First-principles data

We ran rev-vdW-DF2 on a neutral Bi vacancy in SnBiSbSe4 (space group R3m) (28-atom cell, from the pure elements) and found that its energy of formation is 2.3 eV. When a neutral Ga-on-B antisite in calcite-type BGaO3 (40-atom cell, from the pure elements) is calculated with GGA-PBE, the energy of formation is 3.3 eV. We ran PBE+D4 on a neutral Ga-on-In antisite in In2GaAlO6 (space group P-6m2) (30-atom cell, from the pure elements) (remark: doubtful: it includes the strain energy of another functional's geometry) and found that its energy of formation is -0.5 eV. When a neutral Ag vacancy defect in AgCuIn4 (space group I422) (24-atom cell, from the pure elements) is calculated with GGA-PBE (remark: doubtful: it includes the strain energy of another functional's geometry), the energy of formation is 0.0 eV.